Simulation summary

GGA-PBEsol gives the (110) face of cadmium diarsenide [Pna21] (film thickness 9.9 Å) an electron affinity of 3.70 eV.